Calculations on an ordered monolayer of the phosphonic acid C11H23O3P (R-PO(OH)2 → RPO3H* + ½ H2, R = undec-10-enyl) on pristine (111) facet of Ni (4.81 molecules per nm², 1 per cell) with r2SCAN+rVV10 on rev-vdW-DF2 geometries (remark: not checked against measurements) yield a per-molecule reaction energy ΔEr (from the uncoated surface and gaseous reactant, ΔEr < 0 favorable) of -2.68 eV and a bare-surface work function Φ0 of 5.02 eV.

With BEEF-vdW on rev-vdW-DF2 geometries, we obtain for an ordered monolayer of the sulfonic acid C8H18O3S (R-SO3H → RSO3* + H*, R = octyl, H* on a surface anion) on pristine AlN(10-10) (2.59 molecules per nm², 2 per cell) (remark: not checked against measurements) a per-molecule reaction energy ΔEr (from the uncoated surface and gaseous reactant, ΔEr < 0 favorable) of -5.17 eV.

Calculations on an ordered monolayer of the phosphonic acid C10H6F17O3P (R-PO(OH)2 → RPO3* + H2, R = 1H,1H,2H,2H-perfluorodecyl) on bare Ta(110) (3.26 molecules per nm², 1 per cell) with rev-vdW-DF2 (remark: not checked against measurements) yield a per-molecule reaction energy ΔEr (from the uncoated surface and gaseous reactant, ΔEr < 0 favorable) of -4.78 eV, an area-normalized reaction energy with respect to the uncoated substrate and the vapor (negative values favorable) of -15.6 eV/nm² and a bare-surface work function Φ0 of 4.95 eV.

With optB88-vdW on rev-vdW-DF2 geometries, we obtain for an ordered monolayer of the thiol C6H6S (R-SH → RS* + H*, R = phenyl, H* on a surface anion) on bare MgO(100) (3.25 molecules per nm², 2 per cell) (remark: not checked against measurements; protons moved, so the layer isn't quite the equation's product) a per-molecule reaction energy ΔEr (from the uncoated surface and gaseous reactant, ΔEr < 0 favorable) of -1.04 eV.

Calculations on an ordered monolayer of the carboxylic acid C7HF5O2 (R-COOH → RCOO* + ½ H2, R = pentafluorophenyl) on bare Pt(111) (3.75 molecules per nm², 2 per cell) with BEEF-vdW on rev-vdW-DF2 geometries (remark: not checked against measurements) yield a per-molecule reaction energy ΔEr (from the uncoated surface and gaseous reactant, ΔEr < 0 favorable) of -0.48 eV and a bare-surface work function Φ0 of 5.92 eV.

With r2SCAN+rVV10 on rev-vdW-DF2 geometries, we obtain for an ordered monolayer of the alcohol C10H5F17O (R-OH → RO* + H*, R = 1H,1H,2H,2H-perfluorodecyl, H* on a surface anion) on clean rutile TiO2(110) (3.49 molecules per nm², 2 per cell) (remark: not checked against measurements; sensitive to the slab's thickness; protons moved, so the layer isn't quite the equation's product) a per-molecule reaction energy ΔEr (from the uncoated surface and gaseous reactant, ΔEr < 0 favorable) of -2.12 eV.

With r2SCAN+rVV10 on rev-vdW-DF2 geometries, we obtain for an ordered monolayer of the silanetriol C4H12O3Si (O-H* + R-Si(OH)3 → O-Si(OH)2R* + H2O, R = butyl) on hydroxylated wurtzite ZnO(0001), with 5.6 bridging OH per nm² (3.7 molecules per nm², 2 per cell) (remark: not checked against measurements; the polar slab has an unscreened field; the silanes aren't cross-linked; protons moved, so the layer isn't quite the equation's product; includes a rearrangement of the surface) a per-molecule reaction energy ΔEr (from the uncoated surface and gaseous reactant, ΔEr < 0 favorable) of -1.88 eV.

With rev-vdW-DF2, we obtain for an ordered monolayer of the thiol C11H25NS (R-SH → RS* + ½ H2, R = 11-aminoundecyl) on bare RuAl(110) (5.32 molecules per nm², 2 per cell) (remark: not checked against measurements; r2SCAN+rVV10's magnetism here may be an artefact) a per-molecule reaction energy ΔEr (from the uncoated surface and gaseous reactant, ΔEr < 0 favorable) of -2.93 eV, an area-normalized reaction energy with respect to the uncoated substrate and the vapor (negative values favorable) of -15.6 eV/nm² and a bare-surface work function Φ0 of 4.94 eV.

Calculations on an ordered monolayer of the phosphonic acid C8H19O3P (R-PO(OH)2 → RPO3H* + H*, R = octyl, H* on a surface anion) on clean β-Ga2O3(010) slab (4.37 molecules per nm², 3 per cell) with optB88-vdW on rev-vdW-DF2 geometries (remark: not checked against measurements; the uncoated surface has a lower, rebuilt form; protons moved, so the layer isn't quite the equation's product) yield a per-molecule reaction energy ΔEr (from the uncoated surface and gaseous reactant, ΔEr < 0 favorable) of -4.21 eV.

Calculations on an ordered monolayer of the sulfonic acid C10H5F17O3S (R-SO3H → RSO3* + H*, R = 1H,1H,2H,2H-perfluorodecyl, H* on a surface anion) on bare monoclinic HfO2(001) substrate (1.9 molecules per nm², 1 per cell) with rev-vdW-DF2 (remark: not checked against measurements; the surface may rebuild to a lower form; includes a rearrangement of the surface) yield a per-molecule reaction energy ΔEr (from the uncoated surface and gaseous reactant, ΔEr < 0 favorable) of -3.81 eV and an area-normalized reaction energy with respect to the uncoated substrate and the vapor (negative values favorable) of -7.2 eV/nm².

With optB88-vdW on rev-vdW-DF2 geometries, we obtain for an ordered monolayer of the alcohol C18H38O (R-OH → RO* + ½ H2, R = octadecyl) on bare Al(111) (4.15 molecules per nm², 2 per cell) (remark: not checked against measurements; a thicker slab binds a little more weakly) a per-molecule reaction energy ΔEr (from the uncoated surface and gaseous reactant, ΔEr < 0 favorable) of -3.33 eV.

With rev-vdW-DF2, we obtain for an ordered monolayer of the sulfonic acid C18H38O3S (R-SO3H → RSO3* + H*, R = octadecyl, H* on a surface anion) on bare hexagonal La2O3(0001) (2.99 molecules per nm², 2 per cell) (remark: not checked against measurements; includes a rearrangement of the surface) a per-molecule reaction energy ΔEr (from the uncoated surface and gaseous reactant, ΔEr < 0 favorable) of -4.00 eV and an area-normalized reaction energy with respect to the uncoated substrate and the vapor (negative values favorable) of -12.0 eV/nm².

With BEEF-vdW on rev-vdW-DF2 geometries, we obtain for an ordered monolayer of the silanetriol C12H12O3Si (O-H* + R-Si(OH)3 → O-Si(OH)2R* + H2O, R = biphenyl-4-yl) on 4H-SiC(0001), with one OH on each top Si atom (3.49 molecules per nm², 2 per cell) (remark: not checked against measurements; on the hexagonally stacked one of this polytype's two terraces; the silanes aren't cross-linked) a per-molecule reaction energy ΔEr (from the uncoated surface and gaseous reactant, ΔEr < 0 favorable) of -0.29 eV.

With optB88-vdW on rev-vdW-DF2 geometries, we obtain for an ordered monolayer of the phosphonic acid C4H11O3P (R-PO(OH)2 → RPO3H* + ½ H2, R = butyl) on bare NiAl(110) (3.46 molecules per nm², 2 per cell) (remark: not checked against measurements) a per-molecule reaction energy ΔEr (from the uncoated surface and gaseous reactant, ΔEr < 0 favorable) of -2.83 eV.

With rev-vdW-DF2, we obtain for an ordered monolayer of the carboxylic acid C12H24O2 (R-COOH → RCOO* + ½ H2, R = undecyl) on pristine (111) facet of Au (4.58 molecules per nm², 1 per cell) (remark: not checked against measurements; without the herringbone reconstruction) a per-molecule reaction energy ΔEr (from the uncoated surface and gaseous reactant, ΔEr < 0 favorable) of -0.59 eV, an area-normalized reaction energy with respect to the uncoated substrate and the vapor (negative values favorable) of -2.7 eV/nm² and a bare-surface work function Φ0 of 5.44 eV.

Calculations on an ordered monolayer of the alcohol C10H5F17O (R-OH → RO* + ½ H2, R = 1H,1H,2H,2H-perfluorodecyl) on pristine (111) facet of Ag (2.78 molecules per nm², 1 per cell) with optB88-vdW on rev-vdW-DF2 geometries (remark: not checked against measurements) yield a per-molecule reaction energy ΔEr (from the uncoated surface and gaseous reactant, ΔEr < 0 favorable) of -0.99 eV.